Calculated properties

When Pd$_2$Au (I4/mmm, #139) is calculated with HSE06 hybrid DFT, the density of states within about 0.2 eV of the Fermi energy is 0.633 states/eV per atom and the mean magnitude of the group velocity on the Fermi surface is 5.391 10⁵ m/s.